Simulation summary

| Formula | Space group | Case | Functional | Remark | Result |
|---|---|---|---|---|---|
| amorphous Al2O3 with 7.2 OH per nm² | - | surface Al atom (bonded to 5 O, and to F of the adsorbate; 2.0 Å below the adsorbate-free surface's top heavy atom) beside intact adsorbed SiMe3F, coverage 0.90 per nm² | r²SCAN on r²SCAN+rVV10 geometries | one small patch, and a learned potential made the glass; the surface is metastable, as it has a lower form | ground-state Bader charge of Al 2.53 e; Bader atomic charge q(Al) in the core-hole final state, hole charge counted 2.99 e |
| CCHCHC(CH)CHC* fragmentation step giving CCHCHCCHC* + CH* on an Ru(0001) slab | - | - | rev-vdW-DF2 | not checked against measurements | reaction energy E_rxn, non-interacting separate adsorbates -0.44 eV |
| zinc-blende GaAs | F-43m | vacancy of Ga next to interstitial H, charge -1, spin 1/2, about Cs symmetry | HSE06 | probably depends on the cell's size | total net spin on arsenic atoms 0.85 electrons; total net spin on gallium atoms 0.14 electrons; total net spin on hydrogen atoms 0.02 electrons |
| TiF3 | Pm-3m | - | rev-vdW-DF2 | not checked against measurements; open d shells are described poorly without a U | harmonic formation enthalpy at 298 K relative to solid Ti and gaseous F2 at 1 bar -3.418 eV atom⁻¹ |
| wurtzite gallium nitride | - | Si–N defect pair (Si_Ga–N_i), charge 0, atom: Ga with 4 N at 1.84 to 1.95 Å, 2.7 Å from the defect | HSE06 ΔSCF on r²SCAN geometries | such values missed their lab check, which had only other elements | Ga 2p core-level binding energy shift from the defect-free crystal -0.49 eV |
| V_O in a-In-Zn-O (In:Zn = 2:1) | - | mean value for 8 oxygen sites, each 3-fold coordinated by indium | HSE06 | a learned potential made the glass; not checked against measurements | lowest vacancy hopping barrier for a single hop in the +2 charge state 0.63 eV |
| Y2Rh3Ge | R-3m | (10-10) single crystal, transport along [-12-10], fully diffuse surface scattering (p = 0) | r²SCAN + a Boltzmann size-effect model | not checked against measurements; its bulk resistivity comes from a calculation that missed its lab check | 295 K resistivity of a square nanowire, 5 nm × 5 nm cross-section 86.6 μΩ cm; 295 K resistivity of a square nanowire, 10 nm × 10 nm cross-section 62.1 μΩ cm; 295 K resistivity of a square nanowire, 20 nm × 20 nm cross-section 50.2 μΩ cm |
| wurtzite Zn0.67Mg0.33O:Hf with 2.08% cation-site substitution and 2.08% of cation sites vacant for charge compensation | - | zero stress, one Zn30Mg16HfO48 special quasirandom structure (SQS) | r2SCAN | not checked against measurements | static relative permittivity εr normal to c at constant strain 7.42; ε33^S (static) 9.62 |
| hydroxylated bixbyite In2O3(111), with 3.4 bridging OH per nm² | - | band of the bend of OH bonded to Hf and In (the higher in wavenumber of 2 such; one mode per cell) at the reacting site after the step O-H* + HfCl4 → O-HfCl3* + HCl, 1.8 nm² cell | PBEsol | not checked against measurements; the product may have lower forms | infrared intensity I⊥ (per cell, field perpendicular to the surface plane) 90 km/mol |
| anatase-type TiO2 with Hf occupying 1 of the Ti sites in 8 formula units | - | (101) film at +2% biaxial strain, space group P1, the ideal anatase cell's axes, single domain at 0 K and fixed strain | LDA | the same calculation in r2SCAN+rVV10 missed its lab check; the cell is polar, so this may be a frozen ferroelectric's response | smallest eigenvalue of the static dielectric tensor 25.6; middle eigenvalue of the static dielectric tensor 51.0; max. principal static k-value 318 |
| amorphous HfO2 with 6.7 F per nm² | - | aniline adsorbed, 1.19 nm² cell | HSE06-D3(BJ)//r²SCAN+rVV10 | not checked against measurements; includes a rearrangement of the surface; one patch of a glass that a learned potential made; the slab has a lower form | E_ads of the molecule (negative = bound) -1.63 eV |
| Si(100)-(2×1), with one H on each dimer atom | - | etch step (*Si)2(*SiH)Si(OH) + H2O(g) + NH3(g) → (*Si)2Si(OH)2 + *SiH2 + NH3(g) (H2O breaking the Si-Si dimer bond, with NH3 as the proton's relay), 1.18 nm² cell | r²SCAN+rVV10 | not checked against measurements | total binding energy of the two co-adsorbed molecules before reaction (negative if bound) -0.96 eV; ΔE (separated reactants → separated products) -1.12 eV; reaction energy before product desorption, relative to the separated reactants -1.70 eV; energy of the desorbed gaseous product relative to its adsorbed state 0.58 eV |
| WSe2/In2S3 heterobilayer with polar α-In2Se3-type In2S3 | - | commensurate 2×2/√3×√3 heterobilayer, twist angle 30°, strain applied to the polar layer, whose dipole points away from WSe2 on its 6-fold coordinated face | rev-vdW-DF2 with spin-orbit coupling | not checked against measurements; rough, as the gap is nearly or fully closed | EV − E_vac for WSe2 (E_vac taken beneath the polar layer) -4.186 eV; CBM of WSe2 relative to the CBM of the polar layer 1.510 eV; WSe2 conduction band edge position versus the vacuum level outside the polar layer's bottom surface -2.857 eV |
| the gas-phase dissociative ionization e⁻ + OsOCl3 → OsOCl2⁺ + Cl + 2 e⁻ | - | - | PBE0-D3(BJ)//ωB97X-D3(BJ) | not checked against measurements | thermodynamic threshold energy at 0 K 11.75 eV |
| wurtzite aluminum nitride | P63mc | P replacing Al (P_Al), charge state q = 0 | r2SCAN | - | P off-site displacement Δr 0.06 angstrom |
| gas-phase reaction InBr3(PMe3) → InBr3 + PMe3 | - | - | PBE0-D3(BJ) | this method missed its lab check | bond dissociation enthalpy at 298 K 143.7 kJ mol⁻¹; reaction entropy at 298 K and 1 bar 153 J/(mol K) |